Computed values

r2SCAN+rVV10 run on amorphous Ge6Te60Se34 finished: formation energy per atom = 0.054 eV atom⁻¹
r2SCAN+D3 run on glassy S-Te-Sb (20.4 at.% Te and 15 at.% Sb, balance S) (remark: a learned potential made the glass; the network and its density may be an artifact of the potential) finished: formation energy per atom = 0.004 eV atom⁻¹
r2SCAN+rVV10 run on glassy Te-Se-Ge-In (18 at.% Se, 8 at.% Ge and 5 at.% In, balance Te) finished: formation energy per atom = 0.003 eV atom⁻¹